Simulation summary

We ran LDA on a sheet of ZrSnSe4 (space group P2/m) (2L) and found that its density of states within about 0.2 eV of the Fermi energy is 0.247 states/eV per atom.